Calculated properties

## Si dangling bond (backed by three O) with added S near the interface of SiO2 on Si0.75Ge0.25(110) strained to Si, distance from interface 2 into the amorphous SiO$_{2}$: 4.3 Å
HSE results
remark: one site in one model; the site was built around H, so may be tight; a lower structure may be missing; not checked against measurements
energy required to remove the S atom to a free neutral atom at fixed defect charge 0: 3.47 eV
energy required to remove the S atom to a free neutral atom at fixed defect charge -1: 4.82 eV
binding energy relative to an isolated S atom (positive if bound) with the Fermi level at the valence band maximum of Si$_{0.75}$Ge$_{0.25}$: 2.90 eV
binding energy relative to an isolated S atom with the Fermi level at midgap of Si$_{0.75}$Ge$_{0.25}$ (positive = bound): 3.41 eV
S binding energy relative to the gas-phase atom (positive when bound, electron chemical potential at the Si$_{0.75}$Ge$_{0.25}$ CBM): 3.98 eV

## an O vacancy with added S near the interface of orthorhombic Hf0.5Zr0.5O2(100) on amorphous SiO2, 0.3 Å into the orthorhombic Hf0.5Zr0.5O2 from interface 1
r²SCAN results
remark: one site in one model; not checked against measurements
binding energy (positive if bound) relative to a free S atom (Fermi level at the CBM of orthorhombic Hf0.5Zr0.5O2): 3.43 eV

## a regular Si-Si bond with added S near the interface of Si4O5N2 on Si(001), 0.1 Å into the amorphous Si4O5N2 from interface 2
r²SCAN results
remark: one site in one model; a lower state of another sort isn't counted; the passivant doesn't stay bonded at the defect; includes a wider rearrangement of the stack; not checked against measurements
energy required to remove the S atom to a free neutral atom at fixed defect charge 0: 3.71 eV
binding energy referenced to a single S atom in vacuum (p-type limit with E$_{F}$ at the Si VBM, positive for exothermic binding): 3.71 eV
binding energy E$_{b}$ with respect to a free S atom (E$_{F}$ at Si mid-gap, E$_{b}$ > 0 if bound): 3.71 eV
energy required to remove S as a free atom with E$_{F}$ at the bottom of the Si conduction band: 3.71 eV

## V_O + S near the interface of a-La$_{2}$O$_{3}$ on a-SiO$_{2}$, distance from interface 1 into the amorphous La$_{2}$O$_{3}$: 1.8 Å
r²SCAN results
remark: one site in one model; the defect moves or rebonds away from this site; a lower structure may be missing; includes a wider rearrangement of the stack; its depth differs with its charge; not checked against measurements
energy released on binding a free S atom, with the Fermi level at mid-gap of amorphous La$_{2}$O$_{3}$: 4.62 eV

## C dangling bond (backed by three C, a C on a Si site of the top layer) with added S near the interface of SiO2 on the polar faces of 4H-SiC (model 4), d = 1.1 Å into 4H-SiC, interface 1: SiO$_{2}$/Si-face 4H-SiC(0001)
HSE results
remark: one site in one model; the site was built around H, so may be tight; a lower structure may be missing; a nearby site is lower; a lower state of another sort isn't counted; its depth differs with its charge; not checked against measurements
energy required to remove the S atom to a free neutral atom at fixed defect charge +1: 0.57 eV
binding energy of S relative to the gas-phase atom (Fermi energy at the valence-band maximum of 4H-SiC, positive if favourable): 0.57 eV